| crystal | space group | system | functional | remark | workfunction [eV] |
|---|---|---|---|---|---|
| Cu1 Fe1 Sb1 | - | thin (100)-oriented layer, ~8 Å thick, outermost Cu replaced by Mn | r²SCAN | - | 4.12 |
| Ag1 Ir1 La2 | R-3m | (11-20) facet, 12.6 Å slab | PBEsol | - | 3.23 |
| Ca1 Mg3 Sr2 | P4/mmm | (110) facet, 11.5 Å slab | r2SCAN+rVV10 | - | 2.96 |
| In3 La3 Rh2 | P-62m | (10-10) facet, 19.8 Å slab | r²SCAN | - | 2.54 |
| AuCu3-type YTl3 | - | (111) facet, 8.1 Å slab | LDA | - | 4.09 |
| Ca1 Co2 P2 | P4/nmm | (100) facet, 15.4 Å slab | PBEsol | - | 3.89 |
| Au4 Cu5 Zn1 | C2/m | (010) facet, 7.7 Å slab | BLYP | - | 4.29 |
| Al2 Cu1 Pd6 | Fmmm | (001) facet, 12.1 Å slab | HSE03 | - | 4.70 |
| Co2TlSe2 | I4/mmm | (101) surface, 7.3 Å film | PBEsol | - | 4.20 |
| Ag1 Au1 Mg2 | Fm-3m | (110) facet, 4.6 Å slab | HSE06 | - | 3.76 |
| Ge4 Ir2 Ni1 | C2/m | (110) facet, 10.1 Å slab | HISS | - | 4.81 |
| Mg8 Pt6 Sc1 | R-3 | (11-20) facet, 7.7 Å slab | optB88-vdW | - | 4.16 |
| Ag1 Pt2 Zn2 | - | thin (100)-oriented layer, ~7 Å thick, indexed on the ordered crystal's axes, outermost Pt replaced by Ni | MVS | - | 4.21 |
| Ta5RhPt4 | P4/mmm | (110) surface, 7.9 Å film | r²SCAN | - | 4.62 |
| Ni3Sb2As2 | P21/c | (010) surface, 6.4 Å film | BLYP | - | 4.27 |
| Al2 C1 Ti6 | - | thin (111)-oriented layer, ≈14-Å-thick layer, indices in the ordered crystal's lattice basis | SOGGA | - | 4.32 |
| B1 La2 Pd6 | R-3m | (0001) facet, 15.4 Å slab | r2SCAN+SOC | - | 3.82 |
| ordered Hf0.8Ti0.2Zn | P4/mmm | (101) facet, 9.5 Å slab | HISS | - | 4.01 |
| CrNi4 | I4/m | (110) surface, 7.8 Å film | r²SCAN | - | 4.51 |
| Al1 Co1 Cu2 | - | thin (11-20)-oriented layer, ~8 Å thick, outermost Al replaced by In | r²SCAN | doubtful | 4.40 |
| Mo1 Ta4 | I4/m | (100) facet, 7.3 Å slab | PBEsol | - | 4.07 |
| Ti2TaNi | P4/mmm | (110) surface, 8.4 Å film | r2SCAN+rVV10 | - | 4.38 |
| Al7 Ta6 | - | thin (10-11)-oriented layer, ~13 Å thick, outermost Al replaced by Si | r²SCAN | - | 3.92 |
| TaPtCuZn | F-43m | (110) surface, 17.4 Å film | AM05 | - | 4.48 |
| Co1 Rh2 W1 | Ama2 | (100) facet, 8.5 Å slab | HSE06 | doubtful | 5.13 |
| Hf2AgCu | P4mm | (110) surface, 14.1 Å film | BLYP | - | 3.89 |
| TiAu2Al | Fm-3m | (110) surface, 9.0 Å film | r²SCAN | - | 4.64 |
| TiCoNiCu | P4mm | (110) surface, 8.4 Å film | r²SCAN | doubtful | 4.52 |
| Nb2W4Mo3 | P-3m1 | (0001) surface, 8.2 Å film | HSE06 | - | 4.14 |
| Co6 Nb4 Ta3 | R-3m | (10-11) facet, 12.6 Å slab | HSE06 | - | 4.15 |
| Sc3Ir2Ga4 | C2/m | (001) surface, 13.9 Å film | r²SCAN | - | 4.19 |
| Ru1 Zn1 Zr2 | P4/mmm | (110) facet, 11.5 Å slab | r2SCAN+D3(BJ)-ATM | - | 4.09 |